Within PBEsol on HSE06 geometries, the model's 4 Al atoms bonded to four O and one As in the amorphous Al2O3 in a stack of Al2O3 on In0.5Ga0.5As(001) with As termination (remark: atoms' shifts narrowly missed their lab check; one small model of the interface; the alloy is an ordered stand-in; the frozen core made Al's shifts 12% off in test molecules) is found to have an average initial-state aluminum 2p core-level binding energy shift with respect to the mean line position within the amorphous Al2O3 of 0.22 eV, a lowest value of the initial-state Al 2p core-level shift (CLS) with the mean line inside the a-Al2O3 layer taken as zero of -0.01 eV and a max initial-state ΔE_B(Al 2p) relative to the average E_B inside the amorphous Al2O3 of 0.55 eV.